the (11-20) LaAuAsH surface (P3m1, #156) (thickness t = 13.0 Å) was studied in v2-sregTM (remark: doubtful: the gap is so narrow that the bands may be crossed or inverted), where its calculated band gap equals 0.10 eV.
the (100) HfTaC2 surface (P4/nmm, #129) (thickness t = 6.4 Å) was studied in PBEsol, where its calculated band gap equals 0.00 eV.
Within PBEsol, SrCu2In5 (C2/m, #12) is found to have a calculated band gap of 0.00 eV.
Within OFR2, SnPb2Se4 (Cm) is found to have a calculated band gap of 0.00 eV.
the (0001) CsMo3S3 surface (P63/m, #176) (thickness t = 4.4 Å) was studied in HISS+SOC, where its calculated band gap equals 0.73 eV.
Within BLYP, the (010) Rh5Cu surface (C2/m, #12) (thickness t = 7.5 Å) is found to have a calculated band gap of 0.00 eV.
Within HSE06, Ti2Co3NiSi3Ge (P1) is found to have a calculated band gap of 0.00 eV.
the (110) K2Pt surface (Fm-3m, #225) (thickness t = 10.6 Å) was studied in HISS, where its calculated band gap equals 2.04 eV.
the (11-20) SrCuO6I surface (P312, #149) (thickness t = 5.1 Å) was studied in r²SCAN, where its calculated band gap equals 0.84 eV.
Within HSE03, PbMgAsO4F (C2/c) is found to have a calculated band gap of 4.50 eV.
The (110) surface of Ta4NbW (P4/mmm) (6.9 Å film) was studied in HISS+SOC, where its calculated band gap equals 0.00 eV.
Within PBEsol+DMFT, Fe2Pt3Ni (P4/mmm) is found to have a calculated band gap of 0.00 eV.